{"compound": "aqueous [Fe(C6H4O2)(OH)(H2O)2]⁻", "system": "distorted trigonal bipyramidal, quintet, ligand bound by 2 phenolic O; ligand, in any protonation state: catecholate", "method": "ωB97M-V/SMD//B3LYP-D4 with no outer waters", "lowest Wiberg bond order from Fe to the ligand's phenolic O": 0.21, "highest Wiberg bond order from Fe to the ligand's phenolic O": 0.27, "Wiberg index for the iron–hydroxide bond": 0.36, "lowest Fe–H2O bond order (Wiberg)": 0.11, "maximum Fe–OH₂ Wiberg bond index": 0.14}